Within r²SCAN, H interstitial in amorphous Sn-Zn-O (Sn:Zn = 1:1) (remark: a learned potential made the glass; the activation energy is too high, to judge by measurements on In-Ga-Zn oxides) is found to have a sample-to-sample σ of the long-range E_m referenced to the deepest site, q = +1 of 0.11 eV. Within HISS, a-SnO2 with interstitial H (remark: a learned potential made the glass; the activation energy is too high, to judge by measurements on In-Ga-Zn oxides) is found to have a sample-to-sample σ of the long-range E_m referenced to the deepest site, q = +1 of 0.22 eV.